{"compound": "Zn7Fe2O10 (zinc iron oxide)", "space_group": "R3m, no. 160", "method": "r2SCANh", "magnetic moment [μB/atom]": 0.00}
{"compound": "Cu2CoSe3 (copper cobalt selenide)", "space_group": "Cc, no. 9", "method": "HSE06+D3", "remark": "the magnetic order is undecided", "magnetic moment [μB/atom]": 0.18}
{"compound": "Mn2GaC (manganese gallium carbide)", "space_group": "R-3m, no. 166", "method": "r²SCAN", "magnetic moment [μB/atom]": 0.00}
{"compound": "RhZrSbSe5", "space_group": "P21/m, no. 11", "method": "r2SCAN+rVV10", "magnetic moment [μB/atom]": 0.00}